Computed values

hydroxylated alpha-phase Al2O3 (0001) with 15.3 × 10¹⁴ bridging OH groups per cm², B atom (in BCl; bonded to Cl, and to 3 O of the surface) of the adsorbed product of the step O-H* + O-BCl2* → (O)2BCl* + HCl (earlier: BCl3 binds at O-H and loses Cl as HCl), 0.73 nm⁻² coverage by HSE06 ΔSCF on r²SCAN+rVV10 geometries (remark: not checked against measurements; the product may have lower forms) => core-level B 1s binding-energy shift (relative to B bonded to 3 Cl in gaseous BCl3) -3.42 eV
Pd diffusion along the Cu(111)/Ti-terminated TiN(111) coincidence interface, 4:3 coincidence cell, rotation angle 30°, TiN strained by -2.4% and -2.4% by r2SCAN meta-GGA (remark: this method missed its lab check; an idealized interface; may depend on the cell's width) => activation energy in the easiest direction minus the bulk's -0.48 eV, activation energy in the easiest direction minus the bulk's, plus the segregation energy -0.74 eV
RhAl (Pm-3m) by r2SCAN meta-GGA => bulk modulus 213 GPa
gaseous TiCp2Me, name: bis(cyclopentadienyl)(methyl)titanium by binary-encounter-Bethe (BEB) theory on G0W0 levels//ωB97X-D3(BJ) (remark: not checked against measurements) => peak total electron-impact ionization cross section 32.3 Å², electron energy at the peak of the ionization cross section 71 eV
4H-SiC (P63mc), B on Si's site next to Mg on Si's site, 4H polytype, charge 0, spin 3/2, on the quasi-cubic site of Si and the quasi-cubic site of Si, about C1 symmetry, nucleus: Si with 4 C at 1.88 to 1.90 Å, 1.88 Å from the atom with the most spin by HSE06 hybrid DFT (remark: the ground state is unsure; the isotropic part lacks core polarization) => isotropic ²⁹Si hyperfine coupling a 12.0 MHz, axial ²⁹Si hyperfine coupling b (A∥ = a + 2b) -0.36 MHz
TaAs (I41md), free-standing 1.62 nm diameter [110] nanowire, 58 atoms per repeat, as Ta29As29, 300 K, current along the wire by RPBE on rescaled r²SCAN geometries (remark: not checked against measurements; partly reconstructed from the ideal cut; a lower structure may have been missed) => ballistic conductance (Fermi level shifted by -0.2 eV) 4.92 G₀, ballistic conductance (Fermi level shifted by -0.1 eV) 3.88 G₀, ballistic conductance (Fermi level shifted by +0.1 eV) 3.43 G₀, ballistic conductance (Fermi level shifted by +0.2 eV) 4.09 G₀
gaseous ZrPh(OMe)3, name: trimethoxo(phenyl)zirconium by binary-encounter-Bethe (BEB) theory on Hartree-Fock orbitals with an ωB97M-V threshold (remark: not checked against measurements) => peak total electron-impact ionization cross section 29.5 Å², electron energy at the peak of the ionization cross section 79 eV
germanium-I, carbon–phosphorus complex (C_Ge–P_Ge), total magnetic moment 1 μB for q = 0 and 0 μB for q = -1 by DD-r²SCAN (remark: the pair isn't bound at some charges; such values missed their lab check) => emission width at 0 K (hole capture at charge -1) 0.13 eV